Simulation summary

[r2SCAN+rVV10] C34H32CoN6O6 [P-1]: nearest neighbours (H–O) = 0.99 Å, nearest neighbours (H–C) = 1.08 Å, nearest neighbours (C–O) = 1.25 Å, nearest neighbours (N–N) = 1.26 Å, nearest neighbours (N–C) = 1.34 Å, nearest neighbours (C–C) = 1.38 Å
[DFT (r2SCAN)] CsDy(SO₄)₂ [P3̄, trigonal]: nearest neighbours (S–O) = 1.45 Å, nearest neighbours (Dy–O) = 2.23 Å, nearest neighbours (Cs–O) = 3.25 Å
[r2SCAN+rVV10] TaRuSe4 [Pmn21]: nearest neighbours (Ta–Se) = 2.48 Å, nearest neighbours (Ru–Se) = 2.52 Å
[r2SCAN+U] Pb₈MnFe₂F₂₄ [P2₁/c, monoclinic]: nearest neighbours (Fe–F) = 1.92 Å, nearest neighbours (Mn–F) = 2.07 Å, nearest neighbours (Pb–F) = 2.32 Å
[r2SCAN+rVV10] C₁₃H₁₁NO₄ [P1̄, triclinic]: nearest neighbours (C–H) = 1.08 Å, nearest neighbours (C–O) = 1.20 Å, nearest neighbours (C–N) = 1.29 Å, nearest neighbours (C–C) = 1.36 Å
[DFT (r2SCAN)] HfRuSi₂ [Immm, orthorhombic]: nearest neighbours (Si–Si) = 2.31 Å, nearest neighbours (Ru–Si) = 2.42 Å, nearest neighbours (Hf–Si) = 2.70 Å
[r2SCAN+rVV10] Y₆Te₂Se [C2/m, monoclinic]: nearest neighbours (Y–Se) = 2.79 Å, nearest neighbours (Y–Te) = 3.13 Å
[DFT (r2SCAN)] CaYIr₄Ge₄ [P4/mmm, tetragonal]: nearest neighbours (Ir–Ge) = 2.44 Å, nearest neighbours (Y–Ge) = 3.19 Å, nearest neighbours (Ca–Ge) = 3.20 Å
[DFT (r2SCAN)] Ca₂Ir₄SnGe₃ [P4̄m2, tetragonal]: nearest neighbours (Ir–Ge) = 2.45 Å, nearest neighbours (Ir–Sn) = 2.58 Å, nearest neighbours (Ca–Ge) = 3.22 Å
[DFT (r2SCAN)] Mo₃Cr₃C [Fd3̄m, cubic]: nearest neighbours (Mo–C) = 2.13 Å, nearest neighbours (Cr–Cr) = 2.42 Å
[r2SCAN+rVV10] BaBiInBr6 [P-31c]: nearest neighbours (Bi–Br) = 2.87 Å, nearest neighbours (Ba–Br) = 3.22 Å, nearest neighbours (In–Br) = 3.23 Å
[r2SCAN+rVV10] C₈H₆AgNO₂ [P2₁/c, monoclinic]: nearest neighbours (C–H) = 1.08 Å, nearest neighbours (C–O) = 1.25 Å, nearest neighbours (C–C) = 1.34 Å, nearest neighbours (C–N) = 1.34 Å, nearest neighbours (Ag–N) = 2.12 Å